We ran DD-r2SCAN on K on Ga's site in β-Ga2O3 (space group C2/m) (on the Ga site with 6 O neighbours at a mean 2.00 Å, net spin 0 μB at charge 0 and 1 μB at charge -1) (remark: a lower electronic state was found; one charge is never the lowest (negative U); one vibration describes it poorly; from an extrapolated curve; such barriers missed their lab check, and real ones can be far lower) and found that its classical barrier to electron trapping by the defect in charge state 0, from configuration-coordinate curves is 0.12 eV and its Marcus electron-capture barrier, q = 0 is 0.01 eV.
We ran HSE on C on Si's site next to interstitial Na in alpha-quartz SiO2 (space group P3221) (charge 0, spin 1/2, about C1 symmetry, nucleus: Si with 4 O at 1.60 to 1.65 Å, 2.65 Å from the atom with the most spin) and found that its net spin within the atom's Voronoi cell is 0.004 electrons, its atomic s spin population ρs (PAW sphere) is 0.002 electrons, its p-orbital spin population in the atom's PAW sphere is 0.003 electrons and its d-projected spin magnetization within the atom's PAW sphere is 0.001 electrons.
We ran LAK on r2SCAN geometries on an O atom (bonded to 2 Ga and 1 Zn; 3.61 Å from the defect) at an O vacancy holding one H (charge +1; as H on metal; the missing O was bonded to 1 Ga and 3 Zn; nearest metals Ga at 1.8 Å, Zn at 2.3 Å, Zn at 2.4 Å, Zn at 2.5 Å and Zn at 3.6 Å) in a-Ga-Zn-O (cation ratio Ga:Zn = 1:2) (remark: such values missed their lab check; a learned potential made the glass) and found that its ¹⁷O QCC (C_Q) is 4.26 MHz.
When an In atom (bonded to 6 O; to 5 O without the defect; 2.55 Å from the defect) at interstitial H (charge +1; as a hydroxyl; nearest metals Ga at 2.2 Å, In at 2.6 Å, In at 3.0 Å, Ga at 3.1 Å and In at 3.2 Å) in a-In-Ga-O (cation ratio In:Ga = 3:1) is calculated with r²SCAN (remark: not checked against measurements; a learned potential made the glass; without the cell's charged background, about 0.2 eV higher per unit of positive charge; with the core hole its sign may differ), the In 1s binding energy shift without final-state effects, relative to the In average in the defect-free film is -0.22 eV and the In 1s binding energy shift in the initial-state approximation, relative to the same atom without the defect is -0.19 eV.